Simulation summary

crystal, symmetry, observed, theory, remark, result
BaMnO₂, P3₁21, -, r²SCANh, -, maximum on-site magnetic moment 3.73 μ_B; saturation magnetisation μ_0M_s 0.00 T; energy of the lowest non-ferromagnetic order relative to the ferromagnetic state -113 meV per magnetic atom
CuMg₄O₅, I4/mmm, -, r2SCAN meta-GGA, the magnetic order is undecided, maximum on-site magnetic moment 0.65 μ_B; saturation magnetisation μ_0M_s 0.13 T; absolute DOS spin polarization at E_F 100 %; energy of the lowest non-ferromagnetic order relative to the ferromagnetic state 0.0 meV per magnetic atom
CrTiO₃, P-1, -, r²SCAN+U, -, maximum on-site magnetic moment 2.44 μ_B; saturation magnetisation μ_0M_s 0.00 T; energy of the lowest non-ferromagnetic order relative to the ferromagnetic state -14 meV per magnetic atom
TaWCoTl, I4/mmm, -, r2SCAN meta-GGA, -, maximum on-site magnetic moment 1.04 μ_B; saturation magnetisation μ_0M_s 0.00 T; absolute DOS spin polarization at E_F 0.00 %; energy of the lowest non-ferromagnetic order relative to the ferromagnetic state -7 meV per magnetic atom
GdNi₃, R-3m, saturation moment per atom = 1.64 μB, r2SCAN meta-GGA, -, maximum on-site magnetic moment 7.14 μ_B; saturation magnetisation μ_0M_s 1.34 T; absolute DOS spin polarization at E_F 37 %
Ac₄Co₃MoO₁₂, P2₁/c, -, r²SCAN+U, -, maximum on-site magnetic moment 2.57 μ_B; saturation magnetisation μ_0M_s 0.00 T; energy of the lowest non-ferromagnetic order relative to the ferromagnetic state -53 meV per magnetic atom
Cs9K3Fe2W4O24, P-3m1, -, r²SCAN+U, -, maximum on-site magnetic moment 1.42 μ_B; saturation magnetisation μ_0M_s 0.00 T; energy of the lowest non-ferromagnetic order relative to the ferromagnetic state -1 meV per magnetic atom
Pb₁₂Ti₁₁MoO₃₅F, P4mm, -, r2SCAN meta-GGA, -, maximum on-site magnetic moment 1.44 μ_B; saturation magnetisation μ_0M_s 0.00 T; energy of the lowest non-ferromagnetic order relative to the ferromagnetic state -9 meV per magnetic atom